K2PdAs2Se6 in P-3 was studied in HSE06, where its calculated lowest direct bandgap equals 1.20 eV and its calculated fundamental gap including spin–orbit effects equals 0.82 eV. Within HSE06, C28H22Cl2N4O8Re2 in P-1 is found to have a calculated lowest direct bandgap of 3.07 eV, a calculated fundamental gap including spin–orbit effects of 2.95 eV and a calculated min. direct gap (incl. SOC) of 2.98 eV.